Formula; Symmetry; Case; Method; Remark; Surface energy per unit area [J/m^2]
BHfRh₃; Pm-3m; (2 2 1) facet; r2SCAN meta-GGA; -; 2.4
HfMn₃; P3m1; (11-22) facet; r2SCAN meta-GGA; -; 2.0
PtSe; P4₂/mmc; (1 0 2) facet; r2SCAN meta-GGA; may be polar; 0.8
Cu₃HgTe₂; C2/m; (2 0 -5) facet; r2SCAN+rVV10; -; 0.3
CaY2O4; Fd-3m; (100) surface; r2SCAN meta-GGA; -; 1.1
Pt4Au5; I4/mmm; (211) surface; r2SCAN+rVV10; -; 1.8
C₃Fe₁₇Tm₂; R-3m; (21-31) facet; r2SCAN meta-GGA; -; 2.4
Ho₂Ir₃Nd₂; R-3m; (0001) facet; r2SCAN meta-GGA; -; 0.6
ordered HgSe₀.₇₅S₀.₂₅; P3₂21; (01-11) facet; r2SCAN+rVV10; -; 0.4
Cd₅Na₃; I-4m2; (1 1 4) facet; r2SCAN+rVV10; -; 0.5
Al₅As₃Se₃; Cm; (0 0 1) facet; r2SCAN meta-GGA; may be polar; 0.7
orthorhombic Sb2Se3; Pnma; (301) surface; r2SCAN+rVV10; -; 0.3
TiVGaN; P63mc; (10-11) surface; r2SCAN meta-GGA; -; 1.9
FeNi₄; I4/m; (2 3 1) facet; r2SCAN meta-GGA; -; 2.4
CdN₃Ta₂; P6₃/mcm; (10-13) facet; r2SCAN meta-GGA; perhaps lowered by a distortion; 0.7
MgZr5Ru6; P-3m1; (20-21) surface; r2SCAN meta-GGA; -; 2.5
NbW₅; Cmmm; (1 3 3) facet; r2SCAN+rVV10; -; 4.0
Cl₄MnNa; P2/c; (1 0 -1) facet; r2SCAN+rVV10; -; 0.2
Heusler AlMnPd₂; -; (2 2 1) facet; r2SCAN meta-GGA; -; 1.6
Cu₁₇Sc₂; R-3m; (10-11) facet; r2SCAN meta-GGA; -; 1.6
AlOs₂Ta; Fm-3m; (2 2 1) facet; r2SCAN meta-GGA; -; 3.5
Ca₃Cu₄Zn₄; Immm; (4 1 1) facet; r2SCAN meta-GGA; -; 0.8
KO₆Te₂Y; Pnma; (0 0 1) facet; r2SCAN meta-GGA; -; 0.4
Ba₅BiGa₂; I4/mcm; (1 0 3) facet; r2SCAN meta-GGA; -; 0.5
In₂MgN₄Sn; I-42m; (1 1 0) facet; r2SCAN meta-GGA; -; 1.7
Y2Cu2Se; R-3m; (01-18) surface; r2SCAN+D4; -; 1.1
Ba₆Li₂Zn; Fmmm; (1 3 3) facet; DFT-LDA; perhaps lowered by a distortion; 0.4
Co₃SiTa₂; P6₃/mmc; (10-13) facet; r2SCAN meta-GGA; -; 2.9
Bi₂O₂Sr₅; P4/mmm; (1 0 1) facet; r2SCAN meta-GGA; -; 0.6
S₆Sb₃Sc; R-3; (10-11) facet; r2SCAN+rVV10; -; 0.4
molybdenum(III) fluoride (MoF₃); R-3c; (11-26) facet; r2SCAN meta-GGA; may be polar; 1.0
AgSc₂Si₂; P4/mbm; (2 0 1) facet; DFT (PBEsol); -; 1.4